First-principles data

HSE06 hybrid DFT predicts that BaAg2ZrSe4 (I222) has a calculated min. direct gap of 1.62 eV.
HSE06 hybrid DFT predicts that CaB2O4 (I-4) has an E_f of -2.74 eV/atom. When CaB2O4 (Pbcn) is measured, the formation enthalpy is -2030.9 kJ/mol (single crystal, 298 K).
r2SCAN meta-GGA gives PuNb2O6 (Pmc2_1) a max. atomic moment of 4.51 μ_B, a spontaneous magnetization of 0.00 T, an absolute DOS spin polarization at E_F of 0.0 % and an energy of the lowest non-ferromagnetic order relative to the ferromagnetic state of -4 meV per magnetic atom.
r2SCAN+U fit to orders gives NiMnAc2O6 (R-3) (transition: Curie) a Curie-Weiss temperature from energy mapping of 438 K, a magnon bandwidth from energy mapping of 245 meV and a spin wave stiffness coefficient from exchange constants fitted to spin configurations of 191 meV Å².